DFT results

| Crystal | Case | Theory | Remark | Thermodynamic charge transition level ε(+1/0) referenced to the ZnO valence band maximum [eV] |
|---|---|---|---|---|
| an O vacancy near the interface of amorphous Al2O3 on ZnO(11-20) | 5.3 Å into the amorphous Al2O3 from interface 2, at a site bonded to 3 Al | r2SCAN meta-GGA | one site in one model; one charge is only metastable; the same calculation in HSE06 missed its lab check | 1.69 |